r2SCAN+U run on hexagonal K₂MnF₆ finished: ΔHf = -2.94 eV per atom